Calculated properties

With ensemble Monte Carlo (on r2SCAN's valleys corrected by HSE06), we obtain for Hg2GaTe3I (space group Cm, monoclinic) (bands: hse06, direction: fastest, kelvin: 300, field: 100, length: 50) a MC-simulated electron mobility μn along the applied field of 780 cm²/Vs.
Calculations on LiCuIn2Te4 (space group I-4, tetragonal) (bands: hse06, direction: fastest, kelvin: 300, field: 100, length: 50) with ensemble Monte Carlo (on r2SCAN's valleys corrected by HSE06) yield a MC-simulated electron mobility μn along the applied field of 1200 cm²/Vs.
Calculations on ZnBeS2 (space group Pmc21, orthorhombic) (bands: hse06, direction: fastest, kelvin: 300, field: 100, length: 50) with ensemble Monte Carlo (on r2SCAN's valleys corrected by HSE06) (remark: with couplings borrowed from higher states) yield a MC-simulated electron mobility μn along the applied field of 220 cm²/Vs.
Calculations on Zn3Sn2P4Te (space group I-4m2) (bands: hse06, direction: fastest, kelvin: 300, field: 100, length: 50) with ensemble Monte Carlo (on r2SCAN's valleys corrected by HSE06) yield a MC-simulated electron mobility μn along the applied field of 1800 cm²/Vs.